GGA-PBEsol gives La2Ni4AgP3 [P-4m2] a density of states N(E) averaged over approximately E_F ± 0.4 eV of 0.572 states/eV per atom.